- Sb4Se7Sn (P-3m1): r2SCAN+rVV10 me* in the ab plane 0.17 m₀, electron effective mass along [001] 0.31 m₀
- Ba3MnO9Sn2 (P-3m1): r2SCAN+U mean net atomic charge of Ba from Bader analysis 1.58 e, mean net atomic charge of Mn from Bader analysis 2.03 e, mean net atomic charge of Sn from Bader analysis 2.57 e, mean net atomic charge of O from Bader analysis -1.32 e